Relaxed structures from a DFT study of H2O adsorbed on Ru(0001) precovered with 1.3 hfac per nm²

They can include metastable forms and reference structures, such as a clean host or a free molecule. Learned potentials proposed many of the starting structures, and made any amorphous part.

A slab (C10F12H4O5Ru100), relaxed in rev-vdW-DF2 with the first 50 atoms held:
131
Lattice="13.5531 0 0 -6.7765 11.7373 0 0 0 25" pbc="T T F"
Ru 0 1.565 6
Ru 2.711 1.565 6
Ru 5.421 1.565 6
Ru 8.132 1.565 6
Ru 10.842 1.565 6
Ru -1.355 3.912 6
Ru 1.355 3.912 6
Ru 4.066 3.912 6
Ru 6.777 3.912 6
Ru 9.487 3.912 6
Ru -2.711 6.26 6
Ru 0 6.26 6
Ru 2.711 6.26 6
Ru 5.421 6.26 6
Ru 8.132 6.26 6
Ru -4.066 8.607 6
Ru -1.355 8.607 6
Ru 1.355 8.607 6
Ru 4.066 8.607 6
Ru 6.776 8.607 6
Ru -5.421 10.955 6
Ru -2.711 10.955 6
Ru 0 10.955 6
Ru 2.711 10.955 6
Ru 5.421 10.955 6
Ru 1.355 0.782 8.138
Ru 4.066 0.782 8.138
Ru 6.777 0.782 8.138
Ru 9.487 0.782 8.138
Ru 12.198 0.782 8.138
Ru 0 3.13 8.138
Ru 2.711 3.13 8.138
Ru 5.421 3.13 8.138
Ru 8.132 3.13 8.138
Ru 10.843 3.13 8.138
Ru -1.355 5.477 8.138
Ru 1.355 5.477 8.138
Ru 4.066 5.477 8.138
Ru 6.777 5.477 8.138
Ru 9.487 5.477 8.138
Ru -2.711 7.825 8.138
Ru 0 7.825 8.138
Ru 2.711 7.825 8.138
Ru 5.421 7.825 8.138
Ru 8.132 7.825 8.138
Ru -4.066 10.172 8.138
Ru -1.355 10.172 8.138
Ru 1.355 10.172 8.138
Ru 4.066 10.172 8.138
Ru 6.777 10.172 8.138
Ru 5.411 1.562 10.246
Ru 10.843 1.544 10.285
Ru -0.001 1.558 10.271
Ru 2.707 1.567 10.266
Ru 8.13 1.569 10.264
Ru -1.342 3.913 10.28
Ru 1.369 3.914 10.29
Ru 4.067 3.916 10.271
Ru 6.774 3.911 10.269
Ru 9.484 3.914 10.293
Ru -2.7 6.269 10.259
Ru 0.005 6.264 10.276
Ru 2.708 6.258 10.289
Ru 5.425 6.261 10.28
Ru 8.123 6.26 10.284
Ru -4.07 8.608 10.27
Ru -1.346 8.622 10.255
Ru 1.361 8.599 10.286
Ru 4.077 8.61 10.286
Ru 6.769 8.61 10.283
Ru -5.421 10.948 10.273
Ru -2.717 10.953 10.263
Ru 0.012 10.955 10.264
Ru 2.715 10.955 10.284
Ru 5.427 10.95 10.278
Ru 12.224 0.745 12.335
Ru 1.358 0.774 12.334
Ru 4.032 0.763 12.317
Ru 0.038 3.064 12.318
Ru 2.712 3.108 12.337
Ru 10.894 3.092 12.341
Ru 4.035 5.486 12.334
Ru 9.562 5.516 12.322
Ru 2.753 7.85 12.339
Ru 5.432 7.814 12.338
Ru 8.111 7.844 12.335
Ru -4.063 10.181 12.332
Ru -1.363 10.211 12.32
Ru 1.364 10.151 12.334
Ru 4.069 10.173 12.337
Ru 6.783 10.171 12.341
Ru 6.74 0.744 12.379
Ru 9.478 0.795 12.355
Ru 5.369 3.121 12.398
Ru 8.168 3.155 12.407
Ru -1.343 5.434 12.398
Ru 1.356 5.444 12.37
Ru 6.815 5.465 12.358
Ru -2.719 7.892 12.375
Ru 0.023 7.881 12.422
O 8.646 1.837 14.096
O 7.282 4.287 14.089
O 0.042 5.604 14.059
O -2.773 5.694 14.101
C 7.401 1.248 14.336
C 6.138 3.541 14.344
C -2.639 7.067 14.333
C 6.212 2.092 14.434
C -0.02 6.961 14.361
O 10.912 3.105 14.53
C -1.301 7.643 14.454
H 10.057 2.68 14.796
H 10.859 4.062 14.787
H 5.377 1.624 14.961
F 4.847 5.457 15.028
F 8.624 7.282 15.031
H -1.267 8.596 14.986
F 2.277 7.079 15.083
F 1.731 11.048 15.183
C 7.514 0.198 15.433
C 5.247 4.202 15.394
C -3.635 7.541 15.386
C 0.984 7.303 15.46
F 4.127 3.484 15.639
F -3.538 8.868 15.624
F -0.416 11.241 15.601
F 0.897 8.591 15.848
F 7.807 0.782 16.624
F 5.911 4.34 16.564
F 0.764 6.529 16.55
F -3.431 6.898 16.563

A slab (C10F12H4O5Ru100), relaxed in rev-vdW-DF2 with the first 50 atoms held:
131
Lattice="13.5531 0 0 -6.7765 11.7373 0 0 0 25" pbc="T T F"
Ru 0 1.565 6
Ru 2.711 1.565 6
Ru 5.421 1.565 6
Ru 8.132 1.565 6
Ru 10.842 1.565 6
Ru -1.355 3.912 6
Ru 1.355 3.912 6
Ru 4.066 3.912 6
Ru 6.777 3.912 6
Ru 9.487 3.912 6
Ru -2.711 6.26 6
Ru 0 6.26 6
Ru 2.711 6.26 6
Ru 5.421 6.26 6
Ru 8.132 6.26 6
Ru -4.066 8.607 6
Ru -1.355 8.607 6
Ru 1.355 8.607 6
Ru 4.066 8.607 6
Ru 6.776 8.607 6
Ru -5.421 10.955 6
Ru -2.711 10.955 6
Ru 0 10.955 6
Ru 2.711 10.955 6
Ru 5.421 10.955 6
Ru 1.355 0.782 8.138
Ru 4.066 0.782 8.138
Ru 6.777 0.782 8.138
Ru 9.487 0.782 8.138
Ru 12.198 0.782 8.138
Ru 0 3.13 8.138
Ru 2.711 3.13 8.138
Ru 5.421 3.13 8.138
Ru 8.132 3.13 8.138
Ru 10.843 3.13 8.138
Ru -1.355 5.477 8.138
Ru 1.355 5.477 8.138
Ru 4.066 5.477 8.138
Ru 6.777 5.477 8.138
Ru 9.487 5.477 8.138
Ru -2.711 7.825 8.138
Ru 0 7.825 8.138
Ru 2.711 7.825 8.138
Ru 5.421 7.825 8.138
Ru 8.132 7.825 8.138
Ru -4.066 10.172 8.138
Ru -1.355 10.172 8.138
Ru 1.355 10.172 8.138
Ru 4.066 10.172 8.138
Ru 6.777 10.172 8.138
Ru 5.412 1.56 10.246
Ru -2.696 6.249 10.236
Ru 0.001 1.567 10.277
Ru 2.704 1.567 10.268
Ru 8.129 1.57 10.268
Ru 10.841 1.553 10.292
Ru -1.34 3.904 10.272
Ru 1.361 3.909 10.281
Ru 4.068 3.923 10.265
Ru 6.779 3.911 10.27
Ru 9.485 3.904 10.288
Ru 0.009 6.271 10.276
Ru 2.71 6.275 10.29
Ru 5.429 6.263 10.282
Ru 8.123 6.266 10.287
Ru -4.085 8.615 10.253
Ru -1.338 8.618 10.256
Ru 1.345 8.599 10.308
Ru 4.069 8.608 10.284
Ru 6.768 8.614 10.275
Ru -2.715 10.949 10.265
Ru -5.422 10.954 10.282
Ru 0.02 10.956 10.283
Ru 2.721 10.956 10.291
Ru 5.428 10.954 10.283
Ru 1.356 0.792 12.336
Ru 4.029 0.812 12.308
Ru 12.224 0.756 12.335
Ru 0.042 3.095 12.322
Ru 2.712 3.117 12.331
Ru 10.897 3.138 12.348
Ru -1.331 5.488 12.321
Ru 1.405 5.467 12.334
Ru 4.055 5.499 12.329
Ru 9.505 5.527 12.3
Ru -2.749 7.824 12.287
Ru 2.745 7.846 12.347
Ru 5.426 7.824 12.341
Ru 8.11 7.827 12.332
Ru -1.407 10.207 12.339
Ru 1.374 10.16 12.344
Ru 4.081 10.177 12.34
Ru 6.78 10.179 12.34
Ru 6.747 0.761 12.39
Ru 9.489 0.807 12.362
Ru 5.367 3.122 12.386
Ru 8.177 3.157 12.418
Ru 6.811 5.478 12.371
Ru -4.011 10.168 12.385
Ru -0.003 7.813 12.514
O 8.691 1.829 14.114
O 7.272 4.261 14.091
O -2.614 9.85 14.08
C 6.137 3.492 14.337
O -1.169 5.681 14.334
C -2.446 8.453 14.284
C 7.455 1.226 14.35
C 6.25 2.041 14.444
O 10.975 3.269 14.539
C -0.449 6.813 14.516
C -1 8.133 14.499
H 10.094 3.028 14.905
H -2.306 4.163 14.852
F 1.502 5.5 14.94
H 5.419 1.56 14.964
H -0.43 8.9 15.036
F 1.621 10.847 15.028
F 4.838 5.392 15.052
F -4.684 8.395 15.151
C 7.571 0.135 15.411
C 5.24 4.133 15.396
C 0.752 6.556 15.416
C -3.399 8.005 15.392
F 1.582 7.612 15.54
F 4.122 3.406 15.626
F -3.421 6.659 15.557
F -0.4 11.319 15.714
F 8.097 0.634 16.555
F 5.901 4.251 16.572
F -3.049 8.547 16.586
F 0.351 6.199 16.656
